DFT results

gaseous SnH3(SiMe3)⁻, doublet, anion of: trihydrido(trimethylsilyl)tin by ωB97X-D3(BJ) (remark: the ion is at best metastable) → charge on the Sn atom from Hirshfeld population analysis (HPA) -0.11 e, minimum q_Hirshfeld among terminal H ligands of the central Sn atom -0.20 e, Hirshfeld charge of the most positive terminal H attached to the central Sn -0.16 e, Hirshfeld charge on the trimethylsilyl ligand -0.36 e, Hirshfeld spin population on the Sn atom 0.41, lowest Hirshfeld atomic spin population of any monatomic H ligand on the central Sn 0.00
gaseous SnH(OH)2⁺, singlet, cation of: hydridodihydroxotin by ωB97X-D3(BJ) → charge on the Sn atom from Hirshfeld population analysis (HPA) 1.08 e, q_Hirshfeld(terminal H on central Sn) 0.06 e, partial charge per OH ligand by Hirshfeld partitioning -0.06 e
gaseous SnH3(OH), name: trihydrido(hydroxo)tin by ωB97X-D3(BJ) → charge on the Sn atom from Hirshfeld population analysis (HPA) 0.49 e, minimum q_Hirshfeld among terminal H ligands of the central Sn atom -0.09 e, Hirshfeld charge of the most positive terminal H attached to the central Sn -0.07 e, Hirshfeld charge on the OH ligand -0.25 e
gaseous SnH(OH)3⁺, doublet, cation of: hydridotrihydroxotin by ωB97X-D3(BJ) → charge on the Sn atom from Hirshfeld population analysis (HPA) 0.94 e, q_Hirshfeld(terminal H on central Sn) 0.04 e, algebraically smallest sum of Hirshfeld atomic charges over one hydroxo ligand -0.10 e, most positive Hirshfeld (stockholder) charge on a coordinated OH group 0.06 e, Hirshfeld spin population on the Sn atom 0.00, Hirshfeld spin population on the terminal H atom bonded to the central Sn 0.00
gaseous SnI4⁺, doublet, cation of: tin tetraiodide by ωB97X-D3(BJ) → charge on the Sn atom from Hirshfeld population analysis (HPA) 0.37 e, lowest I Hirshfeld atomic charge 0.10 e, highest net charge on an individual iodine atom from Hirshfeld population analysis 0.21 e, Hirshfeld spin population on the Sn atom 0.01, lowest Hirshfeld spin population on a single I atom -0.01, maximum Hirshfeld spin population on a single I atom 0.50
gaseous SnCl2(OiPr)⁺, singlet, cation of: dichloro(isopropoxo)tin by ωB97X-D3(BJ) (remark: the ion is at best metastable) → charge on the Sn atom from Hirshfeld population analysis (HPA) 0.89 e, Hirshfeld charge per Cl atom 0.01 e, total Hirshfeld charge of the OCH(CH₃)₂ fragment 0.09 e
gaseous SnCl4(OMe2), name: tetrachloro(dimethyl ether)tin by ωB97X-D3(BJ) → charge on the Sn atom from Hirshfeld population analysis (HPA) 0.53 e, lowest Cl Hirshfeld atomic charge -0.21 e, highest net charge on an individual chlorine atom from Hirshfeld population analysis -0.15 e, Hirshfeld charge on the dimethyl ether ligand 0.15 e
gaseous Sn(iPr)⁻, triplet, anion of: isopropyltin by ωB97X-D3(BJ) → charge on the Sn atom from Hirshfeld population analysis (HPA) -0.56 e, Hirshfeld charge on the isopropyl group -0.44 e, Hirshfeld spin population on the Sn atom 1.78, Hirshfeld spin population on the isopropyl ligand 0.22